r²SCAN run on CrS2 [P-3m1] finished: mean density of states in a window of roughly ±0.4 eV centred on EF = 0.875 states/eV per atom
HISS run on Zr2Hf6CN7 [Pmmm], neutral zirconium-site vacancy (V_Zr) (next to 2 C and 4 N), supercell size: 32 atoms finished: mean density of states in a window of roughly ±0.4 eV centred on EF = 0.192 states/eV per atom
r²SCAN+D3(BJ)-ATM+SOC run on RhLaPF [P4/nmm], neutral lanthanum antisite on the rhodium site (La_Rh), supercell size: 32 atoms finished: mean density of states in a window of roughly ±0.4 eV centred on EF = 0.429 states/eV per atom
GGA-PBEsol run on La2Ni3IrSn4 [C222], Pb substituting for Sn (site 2 of 3), 1 in 12 finished: mean density of states in a window of roughly ±0.4 eV centred on EF = 0.668 states/eV per atom